First-principles data

Task: estimate the PBEsol ΔSCF on r²SCAN geometries result for a germanium substitutional on magnesium (Ge_Mg) in MgO (charge +2, atom: Mg with 6 O at 2.05 to 2.33 Å, 4.3 Å from the defect) (remark: such values missed their lab check, which had only other elements; the frozen core may make Mg's shifts 10 to 20% too large).
Answer: Mg 2p BE shift vs. pristine crystal 0.81 eV